DFT results

the study of doping limits (r²SCAN+rVV10, against HSE06's band edges) run on La3AgSnS7 [#173] finished: n-type dopability limit below the conduction-band minimum (CBM) = 1.055 eV
the study of doping limits (r²SCAN+rVV10, against HSE06's band edges) run on sphalerite (zinc sulfide) finished: n-type dopability limit below the conduction-band minimum (CBM) = 0.19 eV, lowest Fermi level attainable by p-type doping, referenced to the VBM = -0.41 eV, minimum of the electron and hole doping limits = -0.41 eV
the study of doping limits (r²SCAN+rVV10, against HSE06's band edges) run on RbEr2Cu3Se5 [Cmcm] finished: n-type dopability limit below the conduction-band minimum (CBM) = 1.22 eV, lowest Fermi level attainable by p-type doping, referenced to the VBM = -0.09 eV, minimum of the electron and hole doping limits = -0.09 eV
the study of doping limits (r²SCAN, against HSE06's band edges) run on ordered In0.125Ga0.875N [#8] finished: n-type dopability limit below the conduction-band minimum (CBM) = -1.16 eV, lowest Fermi level attainable by p-type doping, referenced to the VBM = -0.01 eV, larger of the n-type and p-type doping limits = -0.01 eV
the study of doping limits (r²SCAN, against HSE06's band edges) run on cubic pyrochlore calcium pyrotantalate finished: n-type dopability limit below the conduction-band minimum (CBM) = 0.45 eV, lowest Fermi level attainable by p-type doping, referenced to the VBM = 0.81 eV
the study of doping limits (r²SCAN+rVV10, against HSE06's band edges) run on BaCaSi [#62] finished: n-type dopability limit below the conduction-band minimum (CBM) = -0.858 eV
the study of doping limits (r²SCAN, against HSE06's band edges) run on RbP3O8 [P-3] finished: n-type dopability limit below the conduction-band minimum (CBM) = 2.73 eV, lowest Fermi level attainable by p-type doping, referenced to the VBM = 0.82 eV
the study of doping limits (r²SCAN+rVV10, against HSE06's band edges) run on Sr3Ga2N4 [Pnna] finished: n-type dopability limit below the conduction-band minimum (CBM) = -0.07 eV, lowest Fermi level attainable by p-type doping, referenced to the VBM = 0.92 eV